{"formula": "Al1 Cu1 Ga1 Hf1", "sg": "#47", "case": "zinc-for-gallium substitution (Zn_Ga), 1 in 8", "xc": "SevenNet-l3i5 (machine-learned potential)", "substitutional energy [eV]": 0.37}
{"formula": "Ga1 Sc5 Te4", "sg": "#87", "case": "(1 1 0) facet, 12.9 Å film", "xc": "mBEEF", "electron work function [eV]": 3.45}
{"formula": "Cr5 Mo4", "sg": "#139", "case": "(1 1 0) facet, 6.3 Å film", "xc": "HSE06", "electron work function [eV]": 4.89}
{"formula": "Pt3 S3 Se2 Te1", "sg": "#8", "xc": "r2SCAN+D3(BJ)", "bulk modulus K [GPa]": 47}